DFT results

Q: What does r2SCAN+rVV10 give for the neutral point defect O_i in AlGa5N6 (#25) (48-atom supercell, elemental reference states)?
A: The ΔE_f is 1.7 eV.

Task: estimate the r2SCAN result for the neutral point defect La_i in ordered La4Si0.5Ge2.5 (#82) (28-atom supercell, elemental reference states).
Answer: ΔE_f 2.1 eV

Task: estimate the r2SCAN+SOC result for the neutral point defect Lu_i in Pt2LuSi2 (#129) (30-atom supercell, elemental reference states) (remark: doubtful: it includes the strain energy of another functional's geometry).
Answer: ΔE_f 2.9 eV

Task: estimate the PBEsol result for the neutral point defect P_N (site 1 of 2) in Ga6N2P3As (#156) (36-atom supercell, elemental reference states).
Answer: ΔE_f -0.9 eV

Q: What does HSE06 give for the neutral point defect V_As (site 2 of 3) in Ga7P2As5 (#119) (28-atom supercell, elemental reference states) (remark: doubtful: it includes the strain energy of another functional's geometry)?
A: The ΔE_f is 3.3 eV.

Q: What does LDA give for the neutral point defect V_Se (next to 1 Be) in Hg6CdBeSe8 (#111) (32-atom supercell, elemental reference states) (remark: doubtful: it includes the strain energy of another functional's geometry)?
A: The ΔE_f is 1.9 eV.

Task: estimate the r2SCAN result for the neutral point defect B_Ir in Ir2Ba2BGe2 (#12) (28-atom supercell, elemental reference states).
Answer: ΔE_f 2.3 eV

Task: estimate the SevenNet-l3i5 (machine-learned potential) result for the neutral point defect Al_Ga (site 2 of 3) in AlGa3P2As2 (#6) (32-atom supercell, elemental reference states).
Answer: ΔE_f -0.4 eV

Task: estimate the PBEsol result for the neutral point defect Ba_i in Au6PdBa2Si (#166) (30-atom supercell, elemental reference states).
Answer: ΔE_f 0.1 eV

Task: estimate the LDA result for the neutral point defect V_La (site 1 of 2) in AlZnLa (#44) (24-atom supercell, elemental reference states) (remark: doubtful: it includes the strain energy of another functional's geometry).
Answer: ΔE_f 2.9 eV

Task: estimate the PBEsol result for the neutral point defect V_Fr in Fr2AsCl5 (#107) (32-atom supercell, elemental reference states).
Answer: ΔE_f 4.6 eV

Task: estimate the PBEsol result for a neutral Ti-on-Al antisite in TiRh2Al (I4/mmm) (32-atom cell, from the pure elements).
Answer: ΔE_f 1.2 eV

Task: estimate the SevenNet-0 (machine-learned potential) result for the neutral point defect Rb_i in Rb2Li4SbBi (#25) (32-atom supercell, elemental reference states).
Answer: ΔE_f 0.6 eV

Q: What does r2SCAN+rVV10 give for a neutral In vacancy (next to 1 Co and 8 In) in CoIn8 (P31m) (27-atom cell, In-rich)?
A: The ΔE_f is 0.7 eV.

Q: What does PBEsol give for the neutral point defect V_Te (site 2 of 2) in La8GeTe4S3 (#166) (32-atom supercell, elemental reference states)?
A: The ΔE_f is 4.0 eV.

Q: What does SOGGA11 give for the neutral point defect V_Ge in Sc4GeAsTe2 (#10) (32-atom supercell, elemental reference states) (remark: doubtful: it includes the strain energy of another functional's geometry)?
A: The ΔE_f is 2.8 eV.

Q: What does PBEsol give for a neutral In-on-Sb antisite (site 5 of 8) in InGa6AlSb8 (P1) (32-atom cell, from the pure elements)?
A: The ΔE_f is 1.2 eV.

Q: What does HSE06 give for the neutral point defect V_Ru (11-fold site) in Ru6CaP4 (#187) (33-atom supercell, elemental reference states) (remark: doubtful: it includes the strain energy of another functional's geometry)?
A: The ΔE_f is 2.2 eV.

Q: What does LDA give for the neutral point defect K_i in CuKTe (#187) (24-atom supercell, elemental reference states) (remark: doubtful: it includes the strain energy of another functional's geometry)?
A: The ΔE_f is 1.1 eV.

Q: What does r2SCAN+SOC give for the neutral point defect P_Pd in Cu5PdBaP2 (#123) (36-atom supercell, elemental reference states) (remark: doubtful: it includes the strain energy of another functional's geometry)?
A: The ΔE_f is -0.2 eV.

Task: estimate the MACE-MPA-0 (machine-learned potential) result for the neutral point defect V_P (site 2 of 2) in Al6P2AsSb3 (#156) (48-atom supercell, elemental reference states).
Answer: ΔE_f 2.9 eV

Q: What does HSE06 give for the neutral point defect V_Sn (site 1 of 5) in ordered Sn0.5Ge0.4Si0.1 (#8) (30-atom supercell, elemental reference states) (remark: doubtful: it includes the strain energy of another functional's geometry)?
A: The ΔE_f is 2.4 eV.

Task: estimate the r2SCAN result for the neutral point defect O_i in CuCaAs (#187) (24-atom supercell, elemental reference states).
Answer: ΔE_f -3.0 eV

Task: estimate the PBEsol result for the neutral point defect V_Cs (10-fold site) in PdCs3H5 (#127) (36-atom supercell, elemental reference states).
Answer: ΔE_f 2.8 eV